At the PET-MAD-S 1.6 (machine-learned potential) level, B4 P3 Sb1 [P$\bar{4}$3m] shows an energy relative to the composition-weighted average of BP and BSb in their F$\bar{4}$3m forms of 126.9 meV/atom.